Calculated properties

compound, case, functional, remark, result
zirconium-doped wurtzite Zn0.67Mg0.33O (4.17% of the cation sites) with 4.17% compensating cation vacancies, "σ = 0, monodomain, single SQS configuration, Zn28Mg16Zr2O48", HSE06, the same calculation in r2SCAN+rVV10 missed its lab check, "piezoelectric modulus d33 20.8 pm/V; piezoelectric modulus d31 -7.9 pm/V; piezoelectric modulus d15 -7.0 pm/V; effective piezoelectric coefficient d33,f of a clamped film along c 10.46 pm/V"
polar orthorhombic (Pca21) HfO2 with Ca on 6.25% of the cation sites and Mo on 6.25% of the cation sites, "stress-free, one quasi-random Hf28Ca2Mo2O64 cell, single domain, axis 1 the long one and 3 along the polarization as counted from fluorite", r2SCAN+rVV10, not checked against measurements, "piezoelectric modulus d33 -2.3 pm/V; piezoelectric modulus d31 -4.8 pm/V; piezoelectric modulus d32 -2.0 pm/V; piezoelectric modulus d15 -3.2 pm/V; piezoelectric modulus d24 8.0 pm/V; effective piezoelectric coefficient d33,f of a clamped film along c -4.25 pm/V"
tin-doped wurtzite Zn0.67Mg0.33O (4.17% of the cation sites) with 4.17% compensating cation vacancies, "σ = 0, monodomain, single SQS configuration, Zn28Mg16Sn2O48", r²SCAN, the same calculation in r2SCAN+rVV10 missed its lab check; functionals disagree widely, "piezoelectric modulus d33 54.2 pm/V; effective piezoelectric coefficient d33,f of a clamped film along c 21.25 pm/V"
"Sc-doped wurtzite GaN with Sc on 33.3% of cation sites, confined to alternate (0001) planes", "fully relaxed Ga32Sc16N48 supercell, single-domain", LDA, the same calculation in r2SCAN+rVV10 missed its lab check, "piezoelectric modulus d33 8.6 pm/V; piezoelectric modulus d31 -3.6 pm/V; piezoelectric modulus d15 -5.0 pm/V; effective piezoelectric coefficient d33,f of a clamped film along c 5.16 pm/V"
polar orthorhombic (Pca21) ZrO2 with Al on 6.25% of the cation sites and Ta on 6.25% of the cation sites, "at zero stress, single quasirandom Zr28Al2Ta2O64 supercell without domain walls, tensor axes: 1 long axis, 3 along P (P = 0 in fluorite)", r2SCAN+rVV10, not checked against measurements, "piezoelectric modulus d33 -2.6 pm/V; piezoelectric modulus d31 -6.1 pm/V; piezoelectric modulus d32 -3.0 pm/V; piezoelectric modulus d15 -5.4 pm/V; piezoelectric modulus d24 10.6 pm/V; effective piezoelectric coefficient d33,f of a clamped film along c -4.98 pm/V"
"Ge-substituted Pca2₁ Hf0.5Zr0.5O2, 9.38% of cation sites", "at zero stress, single quasirandom Zr15Hf14Ge3O64 supercell without domain walls, tensor axes: 1 long axis, 3 along P (P = 0 in fluorite)", PBEsol, "not checked against measurements; uncertain, as one strain is very soft", piezoelectric modulus d33 -2.3 pm/V; piezoelectric modulus d31 -7.2 pm/V; piezoelectric modulus d32 -1.7 pm/V; piezoelectric modulus d15 -9.1 pm/V; piezoelectric modulus d24 14.1 pm/V
Gd-doped wurtzite AlN with Gd on 25% of cation sites, "σ = 0, monodomain, single SQS configuration, Al36Gd12N48", PBEsol, the same calculation in r2SCAN+rVV10 missed its lab check, "piezoelectric modulus d33 12.4 pm/V; piezoelectric modulus d31 -5.5 pm/V; piezoelectric modulus d15 -5.9 pm/V; effective piezoelectric coefficient d33,f of a clamped film along c 7.32 pm/V"
wurtzite GaN with Zn on 16.7% of the cation sites and Sn on 16.7% of the cation sites, "stress-free, one quasi-random Ga32Zn8Sn8N48 cell, single domain", r²SCAN, the same calculation in r2SCAN+rVV10 missed its lab check, "piezoelectric modulus d33 3.6 pm/V; piezoelectric modulus d31 -1.8 pm/V; piezoelectric modulus d15 -3.8 pm/V; effective piezoelectric coefficient d33,f of a clamped film along c 2.57 pm/V"
"Ce-substituted Pca2₁ HfO2, 18.8% of cation sites", "at zero stress, single quasirandom Hf26Ce6O64 supercell without domain walls, tensor axes: 1 long axis, 3 along P (P = 0 in fluorite)", r2SCAN+rVV10, not checked against measurements, "piezoelectric modulus d33 -2.8 pm/V; piezoelectric modulus d31 -1.8 pm/V; piezoelectric modulus d32 -1.8 pm/V; piezoelectric modulus d15 -1.4 pm/V; piezoelectric modulus d24 7.6 pm/V; effective piezoelectric coefficient d33,f of a clamped film along c -4.03 pm/V"
wurtzite Al0.67Sc0.33N with Zn on 8.33% of the cation sites and Hf on 8.33% of the cation sites, "stress-free, one quasi-random Al24Sc16Hf4Zn4N48 cell, single domain", LDA, "the same calculation in r2SCAN+rVV10 missed its lab check; uncertain, as one strain is very soft; functionals disagree widely", piezoelectric modulus d33 214.4 pm/V
polar orthorhombic (Pca21) HfO2 with La on 6.25% of the cation sites and compensating vacancies on 1.56% of the O sites, "stress-free, one quasi-random Hf30La2O63 cell, single domain, axis 1 the long one and 3 along the polarization as counted from fluorite", HSE06, not checked against measurements, "piezoelectric modulus d33 -1.9 pm/V; piezoelectric modulus d31 -4.7 pm/V; piezoelectric modulus d32 -1.8 pm/V; piezoelectric modulus d15 -5.5 pm/V; piezoelectric modulus d24 5.0 pm/V; effective piezoelectric coefficient d33,f of a clamped film along c -3.62 pm/V"
wurtzite ZnO with Li on 25% of the cation sites and Sc on 25% of the cation sites, "stress-free, one quasi-random Zn24Li12Sc12O48 cell, single domain", PBEsol, "the same calculation in r2SCAN+rVV10 missed its lab check; uncertain, as one strain is very soft", piezoelectric modulus d33 106.6 pm/V; piezoelectric modulus d31 -43.3 pm/V; piezoelectric modulus d15 -5.7 pm/V
wurtzite GaN with Fe on 25% of the cation sites, "stress-free, one quasi-random Ga36Fe12N48 cell, single domain", HSE06, the same calculation in r2SCAN+rVV10 missed its lab check; an electronic state is unsure, "piezoelectric modulus d33 3.2 pm/V; piezoelectric modulus d31 -1.6 pm/V; piezoelectric modulus d15 -2.5 pm/V; effective piezoelectric coefficient d33,f of a clamped film along c 2.21 pm/V"
polar orthorhombic (Pca21) ZrO2 with Y on 12.5% of the cation sites and Ta on 12.5% of the cation sites, "at zero stress, single quasirandom Zr24Y4Ta4O64 supercell without domain walls, tensor axes: 1 long axis, 3 along P (P = 0 in fluorite)", LDA, not checked against measurements, "piezoelectric modulus d33 -4.1 pm/V; piezoelectric modulus d31 -1.2 pm/V; piezoelectric modulus d32 -2.4 pm/V; piezoelectric modulus d15 -2.0 pm/V; piezoelectric modulus d24 9.7 pm/V; effective piezoelectric coefficient d33,f of a clamped film along c -5.36 pm/V"
Li-Si co-doped wurtzite GaN with 8.33% Li and 16.7% Si on the cation sites, "σ = 0, monodomain, single SQS configuration, Ga36Si8Li4N48", LDA, the same calculation in r2SCAN+rVV10 missed its lab check, "piezoelectric modulus d33 2.9 pm/V; piezoelectric modulus d31 -1.4 pm/V; piezoelectric modulus d15 -3.2 pm/V; effective piezoelectric coefficient d33,f of a clamped film along c 2.19 pm/V"
Mg-Ge co-doped wurtzite GaN with 25% Mg and 25% Ge on the cation sites, "σ = 0, monodomain, single SQS configuration, Ga24Mg12Ge12N48", r²SCAN, the same calculation in r2SCAN+rVV10 missed its lab check, "piezoelectric modulus d33 3.7 pm/V; piezoelectric modulus d31 -1.7 pm/V; piezoelectric modulus d15 -3.0 pm/V; effective piezoelectric coefficient d33,f of a clamped film along c 2.71 pm/V"